DFT results

- NaBr(100) with a CsPbCl$_3$(100) overlayer: r²SCAN+rVV10 with HSE06 band edges valence band offset E$_v$(CsPbCl$_3$) − E$_v$(NaBr) 1.97 eV, conduction band offset E$_c$(CsPbCl$_3$) − E$_c$(NaBr) -1.81 eV
- Pmc21 AlGaN2(100) [wurtzite (11-20)] on P-4m2 Si3Ge(112) [diamond structure (110)]: r²SCAN+rVV10 with HSE06 band edges valence band offset E$_v$(AlGaN$_2$) − E$_v$(Si$_3$Ge) -2.37 eV, conduction band offset E$_c$(AlGaN$_2$) − E$_c$(Si$_3$Ge) 1.20 eV
- KCl(100) with a Rb$_2$CaH$_4$(001) overlayer: r²SCAN+rVV10 with HSE06 band edges valence band offset E$_v$(Rb$_2$CaH$_4$) − E$_v$(KCl) 1.79 eV, conduction band offset E$_c$(Rb$_2$CaH$_4$) − E$_c$(KCl) -0.377 eV
- MgF$_2$(100) with a SrZrN$_2$(10$\bar{1}$4) overlayer: r²SCAN+rVV10 with HSE06 band edges valence band offset E$_v$(SrZrN$_2$) − E$_v$(MgF$_2$) 6.91 eV, conduction band offset E$_c$(SrZrN$_2$) − E$_c$(MgF$_2$) -1.57 eV
- Sc₄C₃(100) [I4̄3d]/Ag₂BaSnSe₄(001) [I222]: r²SCAN+rVV10 with HSE06 band edges valence band offset E$_v$(Sc$_4$C$_3$) − E$_v$(Ag$_2$BaSnSe$_4$) 1.02 eV, conduction band offset E$_c$(Sc$_4$C$_3$) − E$_c$(Ag$_2$BaSnSe$_4$) 1.11 eV
- RbSmO$_2$(0001) with a SrSe(100) overlayer: r²SCAN+rVV10 with HSE06 band edges (remark: 4f levels left out) valence band offset E$_v$(SrSe) − E$_v$(RbSmO$_2$) -2.01 eV, conduction band offset E$_c$(SrSe) − E$_c$(RbSmO$_2$) -3.95 eV
- CaZrO$_3$(100) with a KMgH$_3$(110) overlayer: r²SCAN+rVV10 with HSE06 band edges valence band offset E$_v$(KMgH$_3$) − E$_v$(CaZrO$_3$) 1.77 eV, conduction band offset E$_c$(KMgH$_3$) − E$_c$(CaZrO$_3$) -0.242 eV
- Fm-3m CaF2(111) on C2/m Gd3BiO3(20-1), fit 2: r²SCAN+rVV10 with HSE06 band edges (remark: 4f levels left out) valence band offset E$_v$(CaF$_2$) − E$_v$(Gd$_3$BiO$_3$) -8.42 eV, conduction band offset E$_c$(CaF$_2$) − E$_c$(Gd$_3$BiO$_3$) 0.447 eV